Calculated properties

With r2SCAN+U, we obtain for BiNiTaO6 in P4_2nm an enthalpy of formation of -1.9 eV per atom.
Calculations on La8Ge3PTe4 in R-3m with r2SCAN+rVV10 yield an enthalpy of formation of -1.6 eV per atom.